DFT results

Within DFT-r2SCAN, Sn3Si4C3Ge4 in R3m is found to have a D(E) averaged from about 0.4 eV below to about 0.4 eV above EF of 0.248 states/eV per atom.
Al12Mo in Im-3 (sheared by +2.25% between the [110] and [001] axes) was studied in DFT-PBEsol, where its D(E) averaged from about 0.4 eV below to about 0.4 eV above EF equals 0.321 states/eV per atom, its elastic strain energy equals 1.344 meV/atom and its shear stress equals 1.230 GPa.
AlB2As3 in P-6m2 was studied in DFT (LDA), where its D(E) averaged from about 0.4 eV below to about 0.4 eV above EF equals 0.265 states/eV per atom.
ordered Si0.5Ge2.5Sb4 in Pm was studied in DFT-r2SCAN, where its D(E) averaged from about 0.4 eV below to about 0.4 eV above EF equals 0.343 states/eV per atom.
Within LAK, HfSnTe4 in Imma is found to have a D(E) averaged from about 0.4 eV below to about 0.4 eV above EF of 0.370 states/eV per atom.
Ru2SnPb3O9 in P4/mmm ((110) in-plane biaxial strain of +0.5%) was studied in DFT-PBEsol (remark: doubtful: the average over energy may be far from the value at the Fermi level itself, and can even change the other way), where its D(E) averaged from about 0.4 eV below to about 0.4 eV above EF equals 0.387 states/eV per atom and its spin polarization near EF equals -15.82 %.
Al5Ni in R-3c was studied in DFT-PBEsol, where its D(E) averaged from about 0.4 eV below to about 0.4 eV above EF equals 0.481 states/eV per atom.
Bi2La in Cmce ((010) in-plane biaxial strain of +2%) was studied in optB88-vdW (remark: doubtful), where its D(E) averaged from about 0.4 eV below to about 0.4 eV above EF equals 0.446 states/eV per atom.